DFT results

Calculations on TaNbO5 in Pm ((001) in-plane biaxial strain of +2.4%) with DFT-r2SCAN yield a ΔE vs. the undeformed cell of 23.45 meV per atom and a mean in-plane stress σ∥ (positive = tensile) of 11.06 GPa.

Calculations on SiSn in F-43m (+2% uniaxial strain along [111], other dimensions held) with DFT-PBE yield a ΔE vs. the undeformed cell of 3.948 meV per atom and a uniaxial stress σ (positive in tension) of 2.240 GPa.

Calculations on potassium niobate in Pm-3m (under biaxial strain of -2.25% in the (110) plane, other dimensions fixed) with DFT-PBEsol yield a ΔE vs. the undeformed cell of 18.98 meV per atom and a mean in-plane stress σ∥ (positive = tensile) of -11.38 GPa.

Calculations on Na2PtO2 in Immm (+0.5% uniaxial deformation along [001]) with DFT-PBEsol yield a ΔE vs. the undeformed cell of 0.050 meV per atom and a uniaxial stress σ (positive in tension) of 0.510 GPa.

Calculations on LiFeNbO4 in Imma (+1.5% shear strain between [100] and [010]) with PET-OMat-S (machine-learned potential) yield a ΔE vs. the undeformed cell of -0.025 meV per atom and a shearing stress (τ) of 0.149 GPa.

Calculations on NbBi in I41md (-0.8% biaxial strain in the (001) plane) with DFT (LDA) yield a ΔE vs. the undeformed cell of 1.905 meV per atom and a mean in-plane stress σ∥ (positive = tensile) of -1.736 GPa.

With DFT-r2SCAN, we obtain for NaGe5 in P-421m (-2% uniaxial deformation along [110]) (remark: doubtful) a ΔE vs. the undeformed cell of 4.088 meV per atom.

With DFT-PBE, we obtain for ordered Ge0.5625Si0.4375 in P3m1 (under biaxial strain of +1.5% in the (10-10) plane, other dimensions fixed) a ΔE vs. the undeformed cell of 5.081 meV per atom and a mean in-plane stress σ∥ (positive = tensile) of 2.527 GPa.